| Crystal | Space group | Method | Result |
|---|---|---|---|
| LaSbF8 | P21/m | r2SCAN | Sb NQCC (absolute value) 78.7 MHz; highest ν_NQR(Sb) 23.2 MHz |
| Sr2Eu2P2O | I4/mmm | r2SCAN+rVV10 | Eu NQCC (absolute value) 610 MHz; highest ν_NQR(Eu) 183 MHz; zz component of the P electric-field-gradient tensor in its principal axis system -2.43 ×10²¹ V/m²; asymmetry parameter η of the P EFG tensor 0.00; zz component of the O electric-field-gradient tensor in its principal axis system 4.24 ×10²¹ V/m²; asymmetry parameter η of the O EFG tensor 0.00 |
| ZrAu2Rb2Te4 | C222 | r2SCAN+rVV10 | Zr NQCC (absolute value) 5.73 MHz; highest ν_NQR(Zr) 1.72 MHz; zz component of the Te electric-field-gradient tensor in its principal axis system 24.1 ×10²¹ V/m²; asymmetry parameter η of the Te EFG tensor 0.86 |
| MnCrHf | Imma | r2SCAN | Cr NQCC (absolute value) 6.19 MHz; highest ν_NQR(Cr) 3.10 MHz; zz component of the Mn electric-field-gradient tensor in its principal axis system -1.40 ×10²¹ V/m²; asymmetry parameter η of the Mn EFG tensor 0.37; Mn NQCC (absolute value) 11.2 MHz; highest ν_NQR(Mn) 3.27 MHz |
| Mo2EuLiO8 | P2/c | r2SCAN | Mo NQCC (absolute value) 7.41 MHz; highest ν_NQR(Mo) 1.99 MHz |
| AlCsH | R-3m | r2SCAN+rVV10 | Al NQCC (absolute value) 2.08 MHz; highest ν_NQR(Al) 0.625 MHz; zz component of the H electric-field-gradient tensor in its principal axis system 0.68 ×10²¹ V/m²; asymmetry parameter η of the H EFG tensor 0.00; H NQCC (absolute value) 0.047 MHz; highest ν_NQR(H) 0.035 MHz |
| GaCo2ScY | Imm2 | r2SCAN | Ga NQCC (absolute value) 37.6 MHz; highest ν_NQR(Ga) 20.8 MHz |
| MnHf3Sc3Sb2 | P-62m | r2SCAN | Hf NQCC (absolute value) 484 MHz; highest ν_NQR(Hf) 99.8 MHz; zz component of the Mn electric-field-gradient tensor in its principal axis system -0.93 ×10²¹ V/m²; asymmetry parameter η of the Mn EFG tensor 0.00; Mn NQCC (absolute value) 7.38 MHz; highest ν_NQR(Mn) 2.22 MHz |
| MnGdCsS3 | Cmcm | r2SCAN+rVV10 | Gd NQCC (absolute value) 249 MHz; highest ν_NQR(Gd) 130 MHz; zz component of the Mn electric-field-gradient tensor in its principal axis system -4.07 ×10²¹ V/m²; asymmetry parameter η of the Mn EFG tensor 0.41; Mn NQCC (absolute value) 32.4 MHz; highest ν_NQR(Mn) 9.43 MHz |
| Ni3Hf | P63/mmc | r2SCAN | Ni NQCC (absolute value) 12.6 MHz; highest ν_NQR(Ni) 7.20 MHz |
| Ta3CrS6 | P6322 | r2SCAN | S NQCC (absolute value) 6.20 MHz; highest ν_NQR(S) 3.11 MHz |
| Ni2Mo3N | P4132 | r2SCAN | Ni NQCC (absolute value) 1.46 MHz; highest ν_NQR(Ni) 0.729 MHz; zz component of the N electric-field-gradient tensor in its principal axis system 0.19 ×10²¹ V/m²; asymmetry parameter η of the N EFG tensor 0.00; N NQCC (absolute value) 0.093 MHz; highest ν_NQR(N) 0.070 MHz |
| VAlB4 | P6/mmm | r2SCAN | Al NQCC (absolute value) 3.01 MHz; highest ν_NQR(Al) 0.903 MHz; zz component of the B electric-field-gradient tensor in its principal axis system 0.73 ×10²¹ V/m²; asymmetry parameter η of the B EFG tensor 0.00; B NQCC (absolute value) 0.720 MHz; highest ν_NQR(B) 0.360 MHz |
| InZn2PdSr | Imm2 | r2SCAN | Pd NQCC (absolute value) 51.0 MHz; highest ν_NQR(Pd) 13.7 MHz; zz component of the In electric-field-gradient tensor in its principal axis system -6.01 ×10²¹ V/m²; asymmetry parameter η of the In EFG tensor 0.61; In NQCC (absolute value) 112 MHz; highest ν_NQR(In) 18.1 MHz |
| Cu2NiSr | R-3m | r2SCAN | Ni NQCC (absolute value) 3.77 MHz; highest ν_NQR(Ni) 1.89 MHz; zz component of the Cu electric-field-gradient tensor in its principal axis system 5.37 ×10²¹ V/m²; asymmetry parameter η of the Cu EFG tensor 0.00; Cu NQCC (absolute value) 28.6 MHz; highest ν_NQR(Cu) 14.3 MHz |
| Janus SnSeS | P3m1 | r2SCAN+rVV10 | S NQCC (absolute value) 9.88 MHz; highest ν_NQR(S) 4.94 MHz |
| MgTiPd2Ga2 | P-3m1 | r2SCAN | Ti NQCC (absolute value) 6.70 MHz; highest ν_NQR(Ti) 1.44 MHz; zz component of the Pd electric-field-gradient tensor in its principal axis system 9.93 ×10²¹ V/m²; asymmetry parameter η of the Pd EFG tensor 0.00; Pd NQCC (absolute value) 158 MHz; highest ν_NQR(Pd) 47.5 MHz |
| AgMgCaGe2 | I-4m2 | r2SCAN | Ge NQCC (absolute value) 30.9 MHz; highest ν_NQR(Ge) 5.09 MHz |
| TiMgCs2Te4 | Fddd | r2SCAN+rVV10 | Mg NQCC (absolute value) 4.35 MHz; highest ν_NQR(Mg) 1.29 MHz; zz component of the Ti electric-field-gradient tensor in its principal axis system 0.21 ×10²¹ V/m²; asymmetry parameter η of the Ti EFG tensor 0.43; Ti NQCC (absolute value) 1.24 MHz; highest ν_NQR(Ti) 0.261 MHz |
| KCsGeTeS2 | C2/m | r2SCAN+rVV10 | K NQCC (absolute value) 1.64 MHz; highest ν_NQR(K) 0.871 MHz; zz component of the Ge electric-field-gradient tensor in its principal axis system -8.28 ×10²¹ V/m²; asymmetry parameter η of the Ge EFG tensor 0.86; Ge NQCC (absolute value) 39.2 MHz; highest ν_NQR(Ge) 6.13 MHz |
| ZnMoTa2 | P4/mmm | r2SCAN | Mo NQCC (absolute value) 2.09 MHz; highest ν_NQR(Mo) 0.628 MHz; zz component of the Zn electric-field-gradient tensor in its principal axis system -1.40 ×10²¹ V/m²; asymmetry parameter η of the Zn EFG tensor 0.00; Zn NQCC (absolute value) 4.13 MHz; highest ν_NQR(Zn) 1.24 MHz |
| AlRu2Si | P4/mmm | r2SCAN | Al NQCC (absolute value) 2.30 MHz; highest ν_NQR(Al) 0.691 MHz; zz component of the Si electric-field-gradient tensor in its principal axis system -0.66 ×10²¹ V/m²; asymmetry parameter η of the Si EFG tensor 0.00 |
| BaCuAgSn2 | I-4m2 | r2SCAN | Cu NQCC (absolute value) 2.96 MHz; highest ν_NQR(Cu) 1.48 MHz; zz component of the Ag electric-field-gradient tensor in its principal axis system -0.91 ×10²¹ V/m²; asymmetry parameter η of the Ag EFG tensor 0.00; zz component of the Sn electric-field-gradient tensor in its principal axis system 10.9 ×10²¹ V/m²; asymmetry parameter η of the Sn EFG tensor 0.05 |
| C6H8ClCuN2 | C2/c | r2SCAN+rVV10 | Cl NQCC (absolute value) 12.5 MHz; highest ν_NQR(Cl) 6.38 MHz |
| PdCoCuS4 | Imma | r2SCAN | Co NQCC (absolute value) 30.1 MHz; highest ν_NQR(Co) 6.42 MHz |
| MnY6As2 | P-62m | r2SCAN+rVV10 | As NQCC (absolute value) 13.3 MHz; highest ν_NQR(As) 6.67 MHz |
| GaTi4SbN2 | P-6m2 | r2SCAN | Sb NQCC (absolute value) 276 MHz; highest ν_NQR(Sb) 82.8 MHz; zz component of the N electric-field-gradient tensor in its principal axis system -0.22 ×10²¹ V/m²; asymmetry parameter η of the N EFG tensor 0.00; N NQCC (absolute value) 0.109 MHz; highest ν_NQR(N) 0.082 MHz |
| Ca2Au2Ge | C2/c | r2SCAN | Ge NQCC (absolute value) 19.6 MHz; highest ν_NQR(Ge) 3.20 MHz |
| MgCu2Ga4 | C2/m | r2SCAN | Cu NQCC (absolute value) 9.66 MHz; highest ν_NQR(Cu) 5.10 MHz; zz component of the Ga electric-field-gradient tensor in its principal axis system 2.63 ×10²¹ V/m²; asymmetry parameter η of the Ga EFG tensor 0.41; Ga NQCC (absolute value) 10.9 MHz; highest ν_NQR(Ga) 5.59 MHz |
| Rb2NaC2O6 | R-3m | r2SCAN | Na NQCC (absolute value) 1.52 MHz; highest ν_NQR(Na) 0.758 MHz; zz component of the C electric-field-gradient tensor in its principal axis system 2.98 ×10²¹ V/m²; asymmetry parameter η of the C EFG tensor 0.00; zz component of the O electric-field-gradient tensor in its principal axis system 9.72 ×10²¹ V/m²; asymmetry parameter η of the O EFG tensor 0.32 |
| samarium oxysulfide (Sm2O2S) | P-3m1 | r2SCAN | S NQCC (absolute value) 2.15 MHz; highest ν_NQR(S) 1.08 MHz |
| AlInSr2Te5 | Cmc21 | r2SCAN+rVV10 | Al NQCC (absolute value) 2.46 MHz; highest ν_NQR(Al) 0.664 MHz |